Simulation summary

compound & symmetry & case & functional & remark & result \\
\hline
VPt4Pd2 & #12 & (110)-oriented surface, slab thickness = 3.5 Å & HSE06 & doubtful: it includes the strain energy of another functional's geometry & surface energy 1.83 J/m² \\
CaY4Rh5 & #123 & (110)-oriented surface, slab thickness = 7.2 Å & HSE06 & - & calculated band gap 0.00 eV \\